AlN, pair made of substitutional Ge on the Al site and the Al vacancy, charge -1, spin 1/2, about Cs symmetry, nucleus: N with 3 Al at 1.87 Å, with the most spin / r²SCAN on HSE06 geometries / ¹⁴N nuclear quadrupole coupling constant: 4.75 MHz / Voronoi spin population of the atom: 0.726 electrons